Calculated properties

RPBE//rev-vdW-DF2 run on ZrCpCl3 + AlI3 → ZrCpCl2 + AlClI3 reaction on Al-terminated ZrAl3(110) in the D0_23 structure, all species adsorbed (remark: the saddle has no imaginary mode on a rigid slab; the saddle is mainly another motion than the bond's breaking; further bonds break past the saddle) finished: transition-state energy relative to the separately adsorbed reactants = 0.65 eV
spin-polarized r2SCAN+rVV10 on geometries relaxed without spin run on short-circuited W(110)/Pca2_1-Hf0.5Zr0.5O2(001)/W(110) heterostructure, 8 cation planes thick, ordered alloy, bcc W strained to fit the film, abrupt single-domain model, polarization counted from cubic fluorite, with V in place of all the outermost cations and 1/2 O added for each outermost cation at its top interface, polarized toward the top interface (remark: the same calculation in HSE06 missed its lab check; sensitive to spin) finished: electron barrier height for polarization directed away from the interface = 1.61 eV, electron barrier Φe at the interface with positive bound polarization charge = 2.90 eV, hole barrier Φh at the interface with negative bound polarization charge = 3.02 eV, p-type SBH (polarization into the interface) = 1.73 eV
r2SCAN+rVV10 run on initially bare GaN(10-10), after replacing 2 N by 3 O at 3.0 places per nm², reaction 2 N(surface) + 3 H2O(g) → 3 O(surface) + 2 NH3(g), 0.99 nm² supercell (remark: not checked against measurements) finished: mean differential reaction energy over the range from zero to this coverage = -3.09 eV, average ΔE of reaction over the coverage range from 2.0 per nm² to the present coverage = -2.75 eV
HSE06 on r2SCAN+rVV10 geometries run on antipolar orthorhombic (Pbca) Hf0.75Zr0.25O2 with Ti on 6.25% of the cation sites, stress-free, one quasi-random Hf23Zr7Ti2O64 cell (remark: not checked against measurements) finished: highest occupied level relative to that of the polar Pca2_1 phase, aligned at the anions = -0.11 eV, ΔE_CBM vs polar Pca21 phase (anion alignment) = -0.11 eV
r2SCAN meta-GGA run on ruthenium (Ru) (space group No. 225), tensile axis [111], superimposed isotropic tension held at 2 GPa, remaining stresses relaxed, with the hydrostatically expanded crystal as the stress and strain reference (remark: past the first instability in r2SCAN) finished: spacing of the Ru-Ru neighbours stretched most by the load at 5% strain in tension = 2.765 Å, spacing of the Ru-Ru neighbours stretched most by the load at 7.5% strain in tension = 2.808 Å, spacing of the Ru-Ru neighbours stretched most by the load at 10% strain in tension = 2.852 Å, spacing of the Ru-Ru neighbours stretched most by the load at 12.5% strain in tension = 2.896 Å, spacing of the Ru-Ru neighbours stretched most by the load at 15% strain in tension = 2.940 Å, spacing of the Ru-Ru neighbours stretched most by the load at 17.5% strain in tension = 2.984 Å
DFT (PBEsol) run on polar orthorhombic (Pca21) Hf0.5Zr0.5O2 with Zn on 3.12% of the cation sites and W on 3.12% of the cation sites, fully relaxed at zero stress, one Hf15Zr15ZnWO64 special quasirandom structure, uniform switching path that exchanges the polar and spacer layers (remark: not checked against measurements; another path to the same state is lower) finished: transition-state energy for polarization switching, relative to the initial polar state = 77.6 meV per formula unit
DD-r2SCAN run on hexagonal La2O3 (space group P-3m1), Si on La's site next to Zr on La's site, in its lowest form at each charge (remark: not checked against measurements) finished: lowest principal value of the elastic dipole tensor for q = +2, EF = E_VBM (positive = expansive) = -23.6 eV, second-largest principal value of the elastic dipole tensor Pij at q = +2 with the Fermi level at the valence band edge (positive sign for expansion) = -19.7 eV, highest elastic dipole principal value for the defect with charge +2, Fermi level at the top of the valence band (expansion positive) = 3.2 eV
HSE06 hybrid DFT run on wurtzite zinc oxide, silver–fluorine complex (Ag_Zn–F_O), charge +1, spin 1/2, about Cs symmetry, nucleus: F with 3 Zn at 2.08 to 2.11 Å, part of the defect, 2.58 Å from the atom with the most spin finished: spin density integrated over the atom's Voronoi cell = -0.002 electrons
rev-vdW-DF2 run on the reaction IrCp(CO)2* → IrCp(CO)* + CO* on Ir(211) precovered with 1.6 (Cp) per nm², 1.82 nm² cell (remark: this method missed its lab check on clean surfaces' barriers) finished: energy barrier for the surface reaction from the adsorbed initial state = 0.04 eV, ETS relative to the gas-phase reactant = -4.56 eV, change in apparent activation energy relative to the clean surface, both measured from the gas phase = 0.27 eV
LDA on r2SCAN+rVV10 geometries run on a free-standing (111) film of 6 cation layers cut from polar orthorhombic (Pca21) HfO2, polar axis c, with 1 × (OH⁻ added on the positive face and H⁺ added on the negative face) per 45 Å² cell (remark: not checked against measurements; sensitive to the arrangement of H) finished: vacuum level offset ΔE_vac (positive polar face minus negative polar face) = 0.50 eV
RPBE on r2SCAN+rVV10 geometries run on short-circuited W(110)/wurtzite Al0.67Sc0.33N(0001)/W(110) capacitor, 8 cation planes thick, ordered alloy with zigzag chains of the rarer cation, bcc W strained to fit the film, abrupt single-domain model, with 1 N added for each outermost cation at its top interface, polarized away from the top interface (remark: not checked against measurements; an electrode reconstructed) finished: top-interface CBO shift from the stoichiometric-interface value = 1.30 eV
LAK ΔSCF on r2SCAN geometries run on In-Ga-Zn oxide (amorphous, 1:1:4 metal atomic ratio), metal with a share of the trapped electrons at interstitial H (charge -1; with two electrons trapped on metals) (remark: not checked against measurements; a learned potential made the glass; without the cell's charged background, about 0.2 eV higher per unit of positive charge; most sites may ionize in a larger cell; most sites include a lasting rearrangement of the glass; most sites are probably less stable than at charge +1) finished: Zn 2p core-level shift (CLS) averaged over 15 Zn sites and referenced to the mean Zn binding energy in the defect-free film = -0.09 eV, Zn 2p CLS (min. of 15 Zn sites, site BE minus average Zn BE in the defect-free film) = -0.72 eV, Zn 2p core-level binding energy shift relative to the Zn average in the defect-free film (maximum over 15 sites where the atom is Zn) = 0.30 eV
r2SCAN meta-GGA run on In-Ga-Zn oxide (amorphous, 4:1:1 metal atomic ratio), Zn atom (bonded to 5 O; 3.50 Å from the defect) at interstitial H (charge +1; as a hydroxyl; nearest metals In at 2.5 Å, In at 2.6 Å, In at 2.6 Å, In at 2.7 Å and Ga at 2.8 Å) (remark: not checked against measurements; a learned potential made the glass; without the cell's charged background, about 0.2 eV higher per unit of positive charge; with the core hole its sign may differ) finished: Zn 1s BE shift (initial state only) vs. mean Zn BE of the defect-free film = 0.14 eV, initial-state Zn 1s core-level binding energy shift relative to the same atom in the defect-free structure = 0.11 eV
HSE06 hybrid DFT run on zincblende indium phosphide, indium-on-phosphorus antisite defect (In_P), net magnetization 2 μB (q = 0), 1 μB (q = -1) (remark: from an extrapolated curve; such barriers missed their lab check, and real ones can be far lower) finished: classical electron capture barrier at charge 0 from the configuration coordinate diagram = 0.01 eV, classical h⁺ capture barrier (CCD curve crossing, q_initial = -1) = 0.68 eV
HSE06 on r2SCAN geometries run on a-InZnO (In:Zn = 2:1), Zn atom (bonded to 4 O; 2.34 Å from the defect) at an O vacancy (charge +2; the missing O was bonded to 1 In and 3 Zn; nearest metals Zn at 1.9 Å, Zn at 2.3 Å, Zn at 2.4 Å, In at 2.5 Å and In at 3.3 Å) (remark: such values missed their lab check; a learned potential made the glass) finished: zinc-67 quadrupolar coupling C_Q = 22.8 MHz
rev-vdW-DF2 with HSE06 band edges run on zincblende cadmium telluride, arsenic on the tellurium site (As_Te), atoms exchanged with reservoirs of the pure elements (remark: not checked against measurements) finished: defect formation enthalpy with the Fermi energy at midgap = 1.07 eV, thermodynamically stable charge state at EF = E_VBM + Eg/2 = -1 e
HSE06 on r2SCAN geometries run on In-Ga-Zn oxide (amorphous, 3:2:1 metal atomic ratio), Zn atom (bonded to 5 O at 1.98 to 2.30 Å), sample 5, generated by quenching, no defect introduced (remark: such values missed their lab check; a learned potential made the glass) finished: zinc-67 quadrupolar coupling C_Q = 18.7 MHz
r2SCAN meta-GGA run on amorphous In-Ga-Zn oxide (In:Ga:Zn = 1:3:6), Zn atom (bonded to 4 O; 2.66 Å from the defect) at an O vacancy holding two H (charge +2; as one H on metal and a hydroxyl; the missing O was bonded to 4 Zn; nearest metals Zn at 1.8 Å, Zn at 2.1 Å, Zn at 2.7 Å, Zn at 2.9 Å and Ga at 3.5 Å) (remark: such values missed their lab check; a learned potential made the glass) finished: zinc-67 quadrupolar coupling C_Q = 17.1 MHz, EFG asymmetry parameter η = 0.59
G0W0@ωB97X-D3(BJ)//ωB97X-D3(BJ) run on gaseous Se(NCO)2, name: bis(isocyanato)selenium finished: negative of the energy of occupied level 7 relative to vacuum, counted from the highest, degenerate levels grouped = 16.5 eV, negative of the energy of occupied level 8 relative to vacuum, counted from the highest, degenerate levels grouped = 16.8 eV, negative of the energy of occupied level 9 relative to vacuum, counted from the highest, degenerate levels grouped = 17.7 eV, negative of the energy of occupied level 10 relative to vacuum, counted from the highest, degenerate levels grouped = 18.2 eV, negative of the energy of occupied level 11 relative to vacuum, counted from the highest, degenerate levels grouped = 18.9 eV
r2SCAN meta-GGA run on MgO (space group Fm-3m), in tension along [100], other stresses relaxed (remark: past the first instability in r2SCAN) finished: true stress σ at a tensile strain of 10% = 15.0 GPa
HISS run on alpha-quartz germanium dioxide, oxygen-site vacancy (V_O), total magnetic moment 1 μB for q = +1 and 0 μB for q = 0, metastable configuration at q = +1 (remark: one charge is never the lowest (negative U)) finished: mass-weighted structural difference ΔQ = (Σ mi ΔR_i²)^½ between charge states +1 and 0 = 4.56 amu^½ Å, maximum atomic displacement between charge states +1 and 0 = 0.34 Å
RPBE run on Pt/Mo(110) (single adatom, 3% biaxial tensile strain) (remark: the same calculation in r2SCAN+rVV10 missed its lab check on metal adatoms) finished: atomic adsorption energy with respect to the isolated atom (negative means binding) = -5.745 eV
a mean-field microkinetic model on rev-vdW-DF2 (worse than guessing on published processes) run on thermal ALD of MoSi2 on Si-terminated hexagonal MoSi2(10-11) by sequential exposure to Mo(PF3)6, SiHCl3 and H2, doses: 10 Pa for 2 s then 100 Pa for 10 s then 100 Pa for 10 s, with 5 s purges (remark: this model missed its lab check; some by-products' volatility is assumed; no growth of MoSi2; that may be false, as this functional puts deposition too far uphill) finished: net Mo growth per cycle at 400 °C = 0.00 atoms/nm², net Si growth per cycle at 400 °C = 0.00 atoms/nm²
harmonic transition-state theory on optB88-vdW//rev-vdW-DF2 run on dissociation of adsorbed Rh(CH2CHCH2)(CO)2 into adsorbed Rh(CH2CHCH)(CO)2 and adsorbed H on the Si-terminated (011) surface of MnP-type RhSi (b < a < c setting) precovered with 7.6 I per nm², supercell area of 1.58 nm² (remark: the same calculation in rev-vdW-DF2 missed its lab check on clean surfaces' barriers; the layer rearranges into a higher form than its reference, and a lower one may exist; only an estimate, as no saddle converged; may be too fast, as any rise to the separated fragments isn't counted) finished: log10 of the reactive uptake coefficient at 300 °C, excluding site blocking by the layer = -27.7
PBEsol with a finer k-mesh on r2SCAN+rVV10 geometries run on ferroelectric orthorhombic (Pca2_1) Hf0.5Zr0.5O2(001) sandwiched between RuAl(110) electrodes under short-circuit conditions, 8-cation-plane ordered film, CsCl-type RuAl strained to the film lattice, abrupt single-domain model, cubic fluorite as the zero of polarization, 1/2 O added for every outermost cation at the top interface, P directed away from it (remark: not checked against measurements; includes any change in the interface's reconstruction) finished: energy relative to the stoichiometric interface (O2 reference at 0 K, uncorrected) = -3.33 eV per O added
r2SCAN+rVV10 run on N2 on clean Ta(110), non-dissociative adsorption, θ = 0.81 nm⁻² (remark: this method missed its lab check) finished: ΔE_ads (negative means binding) = -3.54 eV
rev-vdW-DF2 run on the reaction Hf(N(CH3)2)3(NH2)(Cp)* → Hf(HN(CH3)2)(N(CH3)2)2Cp(NH)* on Hf/N-terminated HfN(100) (remark: a much lower path may exist) finished: transition-state N–H bond length for the bond being broken = 1.29 Å, forming N-H bond distance at the TS = 1.35 Å, magnitude of the imaginary frequency at the transition state in the rigid-slab approximation = 1299 cm^-1, net Bader charge of the adsorbate at the transition state = -0.86 e, zero-point vibrational energy correction to the forward reaction barrier = -0.17 eV
r2SCAN+rVV10 run on Q³ α-cristobalite SiO2(101) surface (4.9 SiOH nm⁻²), band of the O-H stretch of weakly hydrogen-bonded OH bonded to Si (one mode per cell) at the reacting site after the step O-H* + Ru(EtCp)(dmpd) → O-Ru(dmpd)* + EtCpH (dmpd = 2,4-dimethylpentadienyl), 1.6 nm² surface cell (remark: the product may have lower forms) finished: mean bond distance of the stretching bonds = 0.980 Å, Cartesian force constant of the bonded pair projected onto the bond axis = 40.5 eV/Å², hydrogen-bond length from H to the metal atom Ru = 2.480 Å
DFT-LDA run on polar orthorhombic (Pca21) ZrO2 with Mg on 6.25% of the cation sites and W on 6.25% of the cation sites, stress-free, Zr28Mg2W2O64 SQS supercell, one configuration finished: εr^S (static, mean) = 25.3, εaa(0) at fixed strain, a being the long axis = 21.6, strain-clamped static dielectric constant εbb = 27.2, ε33^S (static, polar axis c) = 27.1
TASK run on S_O defect near the amorphous HfO2/1L WS2 interface, 0.7 Å deep in the a-HfO2 layer measured from interface 1, bonded to 2 Hf (remark: one site in one model; shallow levels aren't counted) finished: stable charge state with the Fermi level at the VBM of monolayer WS2 = 2 e, most stable charge state for EF at the CBM of single-layer WS2 = 0.00 e
DFT (PBEsol) run on titanium nitride (TiN) (space group No. 225), shear plane (111), shear direction [11-2], remaining stresses zero (remark: not checked against measurements; in r2SCAN an instability sets in before the peak) finished: engineering shear strain γm corresponding to the stress maximum = 45.5 %
rev-vdW-DF2 run on bare W(110), band of the W-O stretch of O bonded to Mo and three W (mixed with the antisymmetric W-O stretch of O bonded to Mo and three W; antisymmetric Mo-O stretch of O bonded to Mo and three W; the 3rd highest in wavenumber of 3 such; one mode per cell) at the reacting site after the step MoO2Cl* → MoO2* + Cl* (earlier: MoO2Cl2 dissociates at its bond to Cl), 1.1 nm² cell (remark: such values missed their lab check in r2SCAN+rVV10; other bonds also changed, which the equation doesn't show; the product may have lower forms) finished: vibrational frequency in the harmonic approximation = 309 cm^-1